1. Ba4SrTa4O15 (P-3m1, No. 164): HSE06 theoretical Eg 4.55 eV
2. Co3C2Se2O10 (C2/m, No. 12): vdW-DF2 (remark: doubtful: the moment doesn't fit the electron count, so bands are partly filled on this k-mesh) theoretical maximum bandgap in the neighbourhood of the Fermi energy 0.482 eV, theoretical occupied-unoccupied gap 0.000 eV
3. Sn3Ge11Si2 (P3m1, No. 156), Al_Sn defect (site 1 of 3), substituted fraction x = 1/9: r²SCAN a-axis lattice constant 4.076 Å, unit-cell parameter c 27.03 Å, volume change per atom -1.343 %
4. LaYZn2In2 (P-3m1), (11-20) surface, 7.0 Å film: PET-MAD-S 1.6 (machine-learned potential) surface energy 1.21 J m-2
5. Pd2Te3 (R-3c, No. 167), I_Te defect, substituted fraction x = 1/18: optB88-vdW density of states within about 0.4 eV of the Fermi energy 0.536 states/eV per atom
6. CaNb2Ru3 (P4/mmm, No. 123), Ir_Ru defect (14-fold site), substituted fraction x = 1/12: MACE-MPA-0 (machine-learned potential) ΔE_sub -0.10 eV
7. SrCa2Ga2 (100) surface (I4/mmm, No. 139), 9.7 Å thick: PET-MAD-S 1.6 (machine-learned potential) surface energy 0.59 J m-2
8. TaHf2S4Se2 (Cm): optB88-vdW density of states within about 0.4 eV of the Fermi energy 0.482 states/eV per atom
9. Zr6S3Se8Cl, two-dimensional (2D) nanosheet, mid pair: PBEsol maximum atom-resolved spin moment 0.000 μ_B
10. TiMoNi4Si9 (Cm): HSE06 density of states within about 0.4 eV of the Fermi energy 0.285 states/eV per atom
11. Sn2SiGe3 (P1, No. 1), V_Si⁰ defect (next to 2 Ge and 2 Sn), calculated in a cell of 24 atoms: r²SCAN mean outward NN displacement Δr around the defect -0.328 Å, maximum atomic displacement in the host lattice 0.440 Å
12. MnFe4Co (11-20) surface (P3m1, No. 156), 4.9 Å thick: SevenNet-0 (machine-learned potential) surface energy 2.13 J m-2
13. PdGaF6 (P-1, No. 2): r2SCAN+SOC density of states within about 0.2 eV of the Fermi energy 0.604 states/eV per atom
14. Zn8S7Se (P-4m2), Hg substituting for Zn (site 3 of 4), 12.5% Hg: mTASK theoretical maximum bandgap in the neighbourhood of the Fermi energy 2.622 eV, theoretical occupied-unoccupied gap 2.622 eV
15. Rb2NaNbOF5 (I4mm, No. 107), Cl_F defect (4-fold site), substituted fraction x = 1/20: r²SCAN a-axis lattice constant 6.242 Å, unit-cell parameter c 8.541 Å, average nearest-neighbor distance at the 2-coordinate dopant site 2.448 Å, volume change per atom 3.630 %
16. ScIrGa (100) surface (Pnma, No. 62), 6.3 Å thick: r²SCAN density of states within about 0.2 eV of the Fermi energy 0.600 states/eV per atom
17. BiTlF6 (R-3, No. 148), Pb_Bi defect, substituted fraction x = 1/4: SCAN (remark: doubtful: it includes the strain energy of another functional's geometry) ΔE_sub 1.30 eV
18. PdNb2S4Se2 (C2/m, No. 12), Au_Pd defect, substituted fraction x = 1/5: r2SCAN+D3(BJ) density of states within about 0.4 eV of the Fermi energy 0.181 states/eV per atom
19. In5Al3PSb7 (Pm, No. 6), V_In⁰ defect (site 5 of 5), pure-element reservoirs, 32-atom supercell: PET-OMAD-S+D3(BJ) (machine-learned potential) defect formation energy 1.71 eV
20. YAgAl (P-62m, No. 189): vdW-DF3-opt2 theoretical Eg 0.00 eV
21. Rb2MgZnF6 (P4/mmm, No. 123), Ga_Zn defect, substituted fraction x = 1/4: HSE06 theoretical maximum bandgap in the neighbourhood of the Fermi energy 4.777 eV, theoretical occupied-unoccupied gap 1.548 eV, net spin magnetisation per cell 1 μ_B, maximum atom-resolved spin moment 0.532 μ_B
22. Ru2CoAg (11-20) surface (P3m1, No. 156), 4.0 Å thick: r²SCAN (remark: doubtful) WF 4.24 eV
23. AuCu2GaTe4 (Amm2, No. 38): BEEF-vdW density of states within about 0.4 eV of the Fermi energy 0.455 states/eV per atom
24. Ba3La3YO9 (R3, No. 146): SevenNet-l3i5 (machine-learned potential) C44 24.82 GPa, ω_max(Γ) of the simulation cell 591.6 cm-1, ΔE_mix vs. R3 Ba3Y4O9 and R3 Ba3La4O9 15.00 meV/atom, Poisson's ratio (Voigt–Reuss–Hill average) 0.328, longitudinal wave speed cL in a polycrystal 4.891 km/s, transverse wave speed cT in a polycrystalline solid 2.473 km/s
25. Sc6Ga2O (Fm-3m), neutral Ga-on-Sc antisite, 36-atom cell, from the pure elements: HSE06 (remark: doubtful: it includes the strain energy of another functional's geometry) defect formation energy 0.14 eV
26. LiLuNiSn (F-43m, No. 216), Sr_Lu defect, substituted fraction x = 1/8: r²SCAN a-axis lattice constant 6.474 Å, average nearest-neighbor distance at the 8-coordinate dopant site 2.875 Å, volume change per atom 2.552 %
27. Pt7Sn3 (C2/m): PET-OMat-S (machine-learned potential) mean atomic volume 17.3 Å³/atom
28. KScTi2O6 (001) surface (C2/c, No. 15), 8.8 Å thick: PBEsol surface energy 0.77 J m-2
29. MgGa2SiN4 (100) surface (I-42m, No. 121), 9.1 Å thick: HSE06 E_vac − E_VBM 6.59 eV
30. Cr5Te6Se2 (C2/m, No. 12): PBEsol+DMFT largest persistent d-electron local moment in the paramagnet 3.381 μ_B, maximum instantaneous local moment of a d shell 3.606 μ_B
31. ZrNbMn4 (P-3m1): PBEsol (remark: without LO-TO splitting) ω_max(Γ) 317 cm-1
32. Ta7Mo (I4/mmm), (100) surface, 4.6 Å film: EAM (force field) surface energy 2.01 J m-2